Calculated properties

tetragonal ordered Ge₀.₅Sn₂.₅N₄ in I-4, No. 82 by PET-MAD-S 1.6 (machine-learned potential) => average volume per atom 14.4 A^3/atom